Simulation summary

Crystal  Case  Method  Remark  Result
bilayer of WSSe (Se-W-S from the bottom) on MoSSe (Se-Mo-S from the bottom) with its upper layer shifted 1/6 of the cell's long diagonal from AbA AcA stacking  sites lettered from the bottom, anions in capitals, strained to a common lattice, AbA BaB is at 1/3  r2SCAN+rVV10  not checked against measurements  total energy relative to the AbA BaB configuration 44.94 meV per unit cell; interlayer distance between facing atomic planes 3.518 angstrom; electrostatic potential of the top vacuum region relative to the bottom one -1373.0 mV
bilayer of WSSe (S-W-Se from the bottom) in AbA AcA stacking  bottom-up stacking notation, uppercase anions  optB86b-vdW  not checked against measurements; sensitive to the choice of valence shells  total energy relative to the AbA BaB configuration 69.15 meV per unit cell; interlayer distance between facing atomic planes 3.689 angstrom
bilayer of WSSe (S-W-Se from the bottom) on MoSe2 with its upper layer shifted 5/6 of the cell's long diagonal from AbA AcA stacking  sites lettered from the bottom, anions in capitals, strained to a common lattice, AbA BaB is at 1/3  r2SCAN+rVV10  not checked against measurements  total energy relative to the AbA BaB configuration 48.44 meV per unit cell; interlayer distance between facing atomic planes 3.534 angstrom; electrostatic potential of the top vacuum region relative to the bottom one 672.4 mV
a bilayer of MoSSe (Se-Mo-S from the bottom) on MoSSe (S-Mo-Se from the bottom) midway between AbA BaB and AbA CbC stacking  sites lettered from the bottom, anions in capitals  r2SCAN+rVV10  not checked against measurements  total energy relative to the AbA BaB configuration 23.19 meV per unit cell; interlayer distance between facing atomic planes 3.435 angstrom
a bilayer of H-MoSTe (Te-Mo-S from the bottom) on WSe2 midway between AbA BaB and AbA CbC stacking  sites lettered from the bottom, anions in capitals, strained to a common lattice  rev-vdW-DF2  not checked against measurements; sensitive to the choice of valence shells  total energy relative to the AbA BaB configuration 33.40 meV per unit cell; interlayer distance between facing atomic planes 3.522 angstrom